Computed values

crystal & system & functional & result \\
\hline
reactant complex of the gas-phase ligand exchange MoOF4 + SiH3N(CH3)2 → MoO(N(CH3)2)F3 + SiH3F & spin-zero state & ωB97X-D3(BJ) & Mo-F internuclear distance for the bond broken in going from reactants to products 1.86 Å; Mo-F MBO (bond broken on reaction) 0.86; Si-N internuclear distance for the bond broken in going from reactants to products 1.78 Å; Si-N MBO (bond broken on reaction) 0.89; Mo-N internuclear distance for the bond formed in going from reactants to products 2.47 Å; Mo–N Mayer BO (bond made in the reaction) 0.31 \\
the transition state of the gas-phase ligand exchange MoF6 + SiH2Cl2 → MoHF5 + SiHCl2F & singlet path & ωB97X-D3(BJ) & breaking Mo–F bond length 2.00 Å; Mayer bond order (MBO) of the Mo–F bond being broken 0.56; breaking Si–H bond length 1.56 Å; Mayer bond order (MBO) of the Si–H bond being broken 0.52; incipient Mo–H bond distance 1.88 Å; MBO of the forming Mo–H bond 0.43 \\
gaseous MoF2⁺ & quartet, cation of: molybdenum difluoride & ωB97X-D3(BJ) & center–ligand internuclear distance R(Mo–F) 1.804 Å; F–Mo–F angle 128 deg \\
transition state of the gas-phase ligand exchange MoF6 + SiH3N(CH3)2 → Mo(N(CH3)2)F5 + SiH3F & on the singlet surface & ωB97X-D3(BJ) & breaking Mo–F bond length 2.17 Å; Mayer bond order (MBO) of the Mo–F bond being broken 0.41; breaking Si–N bond length 2.03 Å; Mayer bond order (MBO) of the Si–N bond being broken 0.55; incipient Mo–N bond distance 2.15 Å; MBO of the forming Mo–N bond 0.77 \\
gaseous MoFCl2⁻ & quintet, anion of: dichlorofluoromolybdenum & ωB97X-D3(BJ) & R_Mo–F 1.950 Å; center–ligand internuclear distance R(Mo–Cl) 2.413 Å; Cl–Mo–Cl angle 146 deg; smallest chlorine–molybdenum–fluorine angle 95 deg; maximum Cl–Mo–F valence angle 119 deg \\
transition state of the gas-phase reaction MoF6 + cyclo[NHSiH2NHSiH2] → Mo(cyclo[NSiH2NHSiH2])F5 + HF & singlet path; second reactant: a molecular model of a silazane ring of two Si; surface modeled: silicon nitride & ωB97X-D3(BJ) & breaking Mo–F bond length 2.32 Å; Mayer bond order (MBO) of the Mo–F bond being broken 0.46; breaking H–N bond length 1.39 Å; Mayer bond order (MBO) of the H–N bond being broken 0.25; incipient Mo–N bond distance 2.03 Å; MBO of the forming Mo–N bond 0.87 \\
pre-reaction complex of the gas-phase ligand exchange MoO$_{2}$F$_{2}$ + BH$_{3}$ → MoH(O)$_{2}$F + BH$_{2}$F & spin-zero state & ωB97X-D3(BJ) & Mo-F internuclear distance for the bond broken in going from reactants to products 1.85 Å; Mo-F MBO (bond broken on reaction) 0.87; B-H internuclear distance for the bond broken in going from reactants to products 1.36 Å; B-H MBO (bond broken on reaction) 0.47; Mo-H internuclear distance for the bond formed in going from reactants to products 1.85 Å; Mo–H Mayer BO (bond made in the reaction) 0.49 \\
post-reaction complex for the gas-phase ligand metathesis MoF$_{5}$ + Si$_{2}$H$_{6}$ → MoHF$_{4}$ + SiH$_{3}$SiH$_{2}$F & spin doublet & ωB97X-D3(BJ) & Mo-F internuclear distance for the bond broken in going from reactants to products 2.45 Å; Mo-F MBO (bond broken on reaction) 0.14; Si-H internuclear distance for the bond broken in going from reactants to products 5.13 Å; Si-H MBO (bond broken on reaction) 0.00; Mo-H internuclear distance for the bond formed in going from reactants to products 1.65 Å; Mo–H Mayer BO (bond made in the reaction) 0.97 \\